Calculated properties

[PBEsol] BiCd2GaO6 [R3]: E_f = -1.24 eV per atom
[r2SCAN] Au5Pt [C2/m]: E_f = 0.01 eV per atom
[PBEsol] Sr4Mg4Ga3Sn [Pm]: E_f = -0.39 eV per atom
[LDA] spinel O4Ti2Zn (remark: doubtful: it includes the strain energy of another functional's geometry): E_f = -2.87 eV per atom
[LDA] Au3Zr5 [P4/mmm] (remark: doubtful: it includes the strain energy of another functional's geometry): E_f = -0.46 eV per atom
[PBEsol] CaPtRuSi2 [I-4m2]: E_f = -0.91 eV per atom
[r2SCAN] ScCu4Cd [F-43m]: E_f = -0.24 eV per atom
[LDA] Ga2S2Se3Zn2 [P-3m1]: E_f = -0.61 eV per atom
[r²SCAN+D3(BJ)] AlRbS2 [Immm] (remark: doubtful: it includes the strain energy of another functional's geometry): E_f = -1.54 eV per atom
[r²SCAN+D3(BJ)] Pt4Se8Te2Zr [P3m1]: E_f = -0.60 eV per atom
[PBEsol] Co4Ge2Hf2Si2Zr [Immm]: E_f = -0.83 eV per atom
[vdW-DF-cx] Ba2CdSeO6 [Fm-3m]: E_f = -1.81 eV per atom